Computed values

With r2SCAN+rVV10, we obtain for H2 adsorbed on a full inhibitor layer of HCOOH (bound by HCOOH → CHO2* + ½ H2; 7.6 per nm²) on bare ruthenium(0001) (1.57 nm² supercell) a shortest distance from the molecule's H to the surface's Ru of 1.79 Å, an elongation of the molecule's most stretched H-H bond on adsorption of 11 % and a net Bader charge of the adsorbed molecule of 0.04 e.

Calculations on H2 adsorbed on amorphous Al2O3 with 7.2 OH per nm², carrying the product of O-H* + Ru(EtCp)2 → O-Ru(EtCp)* + EtCpH (1.11 nm² cell) with r2SCAN+rVV10 (remark: one patch of a glass that a learned potential made; the adsorbed molecule has a nearly broken bond; the slab has a lower form) yield a shortest distance from the molecule's H to the surface's Ru of 1.68 Å, an elongation of the molecule's most stretched H-H bond on adsorption of 20 % and a net Bader charge of the adsorbed molecule of -0.05 e.

With r2SCAN+rVV10, we obtain for H2 adsorbed on TiN(111), with a full layer of O in the places of the next N, and H on one O in three, carrying the product of O-H* + RuO4 → O* and (RuO4·H)* (0.93 nm² supercell) (remark: a structure isn't fully relaxed; includes a rearrangement of the surface; the adsorbed molecule has a nearly broken bond; the reference surface relaxed to a lower form) a shortest distance from the molecule's H to the surface's Ru of 1.65 Å, an elongation of the molecule's most stretched H-H bond on adsorption of 28 % and a net Bader charge of the adsorbed molecule of -0.02 e.